F at the (210)[001] Σ5 STGB of bcc Mo, substituting for Mo, 1.13 solute atoms per nm²
functional: LAK + Landauer transport
remark: the same calculation in r2SCAN missed its lab check on pure metals' clean boundaries; may not be converged
additional specific resistance due to the solute: -0.072 fΩ m²
resistance-area product: 0.919 fΩ m²
R̄: 51.8 %
area-normalised Landauer conductance, G/A: 0.5629 ×10¹⁵ S/m²

Zn at the Σ3 (112)[1-10] symmetric tilt grain boundary in fcc Cu, substituting for Cu, 3.19 solute atoms per nm²
functional: PBEsol + Landauer transport
remark: the same calculation in r2SCAN missed its lab check on pure metals' clean boundaries; may not be converged
additional specific resistance due to the solute: 0.017 fΩ m²
resistance-area product: 0.121 fΩ m²
R̄: 12.0 %
area-normalised Landauer conductance, G/A: 0.9934 ×10¹⁵ S/m²